Simulation summary

Formula & Case & Theory & Remark & Result \\
\hline
reaction MoO2Br2* + B* → MoO2Br* + BBr* on the Mo(321) surface & - & optB88-vdW//rev-vdW-DF2 & this method puts whole depositions too far uphill & reaction energy (each species adsorbed separately) 0.40 eV \\
CH3N(C)CHCN(CH2)CH3 on the (0001) surface of cobalt & - & optB88-vdW//rev-vdW-DF2 & the same calculation in rev-vdW-DF2 missed its lab check & formation energy (against CH4(g), NH3(g) and H2(g)) 6.69 eV \\
polar orthorhombic (Pca21) HfO2 with Y on 6.25% of the cation sites and compensating vacancies on 1.56% of the O sites & stress-free, single Hf30Y2O63 special quasirandom structure, collective polarization reversal through the nonpolar tetragonal intermediate & r2SCAN & not checked against measurements; the tetragonal structure is distorted & switching barrier 66.1 meV per formula unit; energy of the reversed state relative to the start, with the dopants left in place 17.5 meV per formula unit \\
dried amorphous SiO2, with strained, exposed Si and 1.4 free OH per nm² & O atom (in C3H5O2; bonded to C, and to Si of the surface) of reacted EtCOOH (split into C3H5O2 (on Si) and H (on O)), coverage 0.69 per nm² & r2SCAN on r2SCAN+rVV10 geometries & one small patch, and a learned potential made the glass; the surface is metastable, as it has a lower form; other products may be lower & Bader charge of O (ground state) -1.38 e; Bader charge of O (with the core hole, counting its charge) -0.78 e; adsorbate's gain of Bader electrons with the core hole (which overstates the charge transfer) 0.14 \\
amorphous InGaZnO4 (cooled at 270 K/ps) & In atom (bonded to 6 O; 2.57 Å from the defect) at an O vacancy holding one H (charge -1; as H on metal; the missing O was bonded to 2 In and 1 Ga; nearest metals Zn at 1.7 Å, In at 2.0 Å, In at 2.5 Å, Zn at 3.0 Å and Ga at 3.5 Å) & LAK on r2SCAN geometries & such values missed their lab check, which had only other elements; a learned potential made the glass; it may ionize in a larger cell; metals trap two of the electrons, and in HSE06 such forms are almost never as stable as charge +1; the sign means little, as η is near 1 & quadrupole coupling C_Q of ¹¹⁵In -304 MHz \\
GaN & vacancy–vacancy complex (V_{Ga}–V_{N}), charge -1, spin 1/2, about C1 symmetry, nucleus: N with 4 Ga at 1.95 to 1.96 Å, 2.98 Å from the atom with the most spin & r2SCAN on HSE06 geometries & in a test radical the isotropic part was over 25% off the all-electron value & isotropic ¹⁴N hyperfine coupling a 5.06 MHz; axial ¹⁴N hyperfine coupling b (A∥ = a + 2b) 2.26 MHz \\
4H-CSi & O–O complex (O_{i}–O_{i}), 4H polytype, charge 0, Cs symmetry, local vibrational mode: the highest of 4 & r2SCAN & - & harmonic wavenumber 1166 cm-1; harmonic wavenumber (¹⁸O in place of ¹⁶O at both of the defect's O) 1138 cm-1; harmonic wavenumber (¹³C in place of ¹²C at a C 1.39 Å from the defect's O) 1142 cm-1 \\
reaction of HCl with MoO2(OH)–OMoO2OH (model compound for MoO3) that cleaves the Mo–O linkage in aqueous solution & reactants plus 3 explicit H2O, preformed etchant complex conc. 1 M, incoming group attaches to the metal first & ωB97M-V/C-PCM//B3LYP-D4 & this method missed its lab check; the metal has fewer neighbors than in many solids, so may react far more easily than its film; the metal may hold too few waters; ωB97M-V's barriers on metals are below measured ones; forms with a further bridge, which can be much lower, were left out & Gibbs energy barrier at 25 °C (largest rise from the reactants or any minimum reached first) 104.0 kJ/mol; log10 of the Eyring rate per bond in s⁻¹ (25 °C, 1 mol/L of preassociated etchant) -5.4 \\
amorphous ternary oxide containing indium and gallium in a mole ratio of 3 to 1 & In atom (bonded to 5 O at 2.10 to 2.24 Å), defect-free, melt-quenched sample 2 & r2SCAN & such values missed their lab check, which had only other elements; a learned potential made the glass & quadrupole coupling C_Q of ¹¹⁵In 270 MHz; field-gradient asymmetry η 0.48 \\
hydroxylated α-Al2O3(0001), with 15.3 bridging OH per nm² & ordered monolayer of the aminosilane C12H29NSi (O-H* + R-SiMe2(NMe2) → O-SiMe2R* + HNMe2, R = octyl), 2.56 molecules per nm², 2 per cell & optB88-vdW on rev-vdW-DF2 geometries & this kind of calculation missed its lab check; such changes were mostly too negative & change in work function on coating (the step in the vacuum level, with no band bending) 0.33 eV \\
clean ruthenium (0001) surface & reaction Ru(tmm)(CO)3 → Ru(tmm)(CO)2* + CO* (Ru(tmm)(CO)3 = tricarbonyl(trimethylenemethane)ruthenium) at a full inhibitor layer of 3-hexyne (bound by hexyne → C6H9* + ½ H2; 3.2 per nm²), less one molecule per cell,, 1.57 nm² surface unit cell, gas-phase pressure of 10 Pa & transition-state theory on optB88-vdW//r2SCAN+rVV10 & not checked against measurements; from a constrained structure, not a true saddle; the inhibitors move aside, over an unknown barrier; the top may be a constrained point on the way into the layer; with estimated vibrations & Arrhenius activation energy of the reaction from the adsorbed state (250 °C) 1.46 eV; log10 of the rate constant of the reaction from the adsorbed state in s⁻¹ (250 °C) -1.2; log10 of the reverse rate constant in s⁻¹ (250 °C) -11.4; log10 of the reaction probability per collision (250 °C) -14.0 \\
clean (11-20) surface of AlN & reaction SiH4(g) → SiH3* + H* (dissociative adsorption; SiH3 goes to the N atom and H to the Al atom) at two bonded surface atoms (bare Al and bare N), in-plane supercell area 1.07 nm² & HSE06-D3(BJ)//r2SCAN+rVV10 & r2SCAN+rVV10 missed its lab check on barriers & activation barrier (from the adsorbed state) 0.07 eV; transition-state energy (relative to the separated reactants) -0.97 eV; reverse barrier 0.95 eV \\